low-density amorphous InGaZnO₄ (5.24 g/cm³), O atom (bonded to 2 In, 1 Ga and 1 Zn; 3.86 Å from the defect) at interstitial H (charge +1; as a hydroxyl; nearest metals Ga at 2.4 Å, Zn at 2.4 Å, In at 3.1 Å, Ga at 3.3 Å and Ga at 3.3 Å)
functional: r2SCAN
remark: such values missed their lab check; a learned potential made the glass; the sign means little, as η is near 1
¹⁷O C_Q: -2.30 MHz
quadrupolar asymmetry parameter ηQ: 0.90

amorphous In-Ga-Zn-O (In:Ga:Zn = 1:1:2), O atom (bonded to 1 In, 1 Ga and 2 Zn; 2.93 Å from the defect) at an O vacancy (charge 0; the missing O was bonded to 1 In, 1 Ga and 2 Zn; nearest metals Zn at 1.8 Å, Ga at 2.1 Å, In at 2.5 Å, Zn at 2.6 Å and Zn at 2.9 Å)
functional: HSE06 on r2SCAN geometries
remark: such values missed their lab check; a learned potential made the glass
¹⁷O C_Q: -3.62 MHz

amorphous In-Ga-Zn oxide (In:Ga:Zn = 2:1:1), O atom (bonded to 2 In and 1 Ga; 3.14 Å from the defect) at an O vacancy holding one H (charge -1; as H on metal; the missing O was bonded to 2 Ga and 1 Zn; nearest metals Ga at 1.7 Å, Ga at 1.9 Å, Zn at 2.4 Å, Ga at 2.6 Å and Ga at 3.7 Å)
functional: LAK on r2SCAN geometries
remark: such values missed their lab check; a learned potential made the glass; the structure isn't a minimum in HSE06; metals trap two of the electrons, and in HSE06 such forms are almost never as stable as charge +1
¹⁷O C_Q: 4.37 MHz

amorphous In-Ga-Zn-O (In:Ga:Zn = 4:2:3), O atom (bonded to 2 In and 2 Zn at 2.06 to 2.20 Å), quenched sample no. 3, free of defects
functional: HSE06 on r2SCAN geometries
remark: such values missed their lab check; a learned potential made the glass
¹⁷O C_Q: 2.33 MHz

amorphous In-Ga-Zn oxide (In:Ga:Zn = 1:3:2), O atom (bonded to 1 In, 1 Ga and 1 Zn; 3.25 Å from the defect) at interstitial H (charge +1; as a hydroxyl; nearest metals Ga at 2.5 Å, Zn at 2.7 Å, In at 2.8 Å, Ga at 3.4 Å and Ga at 3.4 Å)
functional: HSE06 on r2SCAN geometries
remark: such values missed their lab check; a learned potential made the glass
¹⁷O C_Q: 5.53 MHz

am-In₂O₃, O atom (bonded to 3 In; 2.86 Å from the defect) at interstitial H (charge -1; as H on metal; nearest metals In at 1.9 Å, In at 1.9 Å, In at 2.6 Å, In at 2.6 Å and In at 3.8 Å)
functional: r2SCAN
remark: such values missed their lab check; a learned potential made the glass; usually not the lowest form at this charge
¹⁷O C_Q: 5.09 MHz
quadrupolar asymmetry parameter ηQ: 0.16